A surface Ru atom (bonded to 9 Ru, and to N of the adsorbate; 1.1 Å below the adsorbate-free surface's top heavy atom) beside intact adsorbed SiH3(NMe2) on 0.25 ML O(hcp)/Ru(0001)-(2×2) (at a coverage of 0.99/nm²) was studied in r2SCAN on r2SCAN+rVV10 geometries (remark: at best metastable, as a reacted form is lower), where its Bader charge on Ru in the ground state equals 0.11 e and its Bader charge of Ru with the core hole (hole charge included) equals -0.18 e.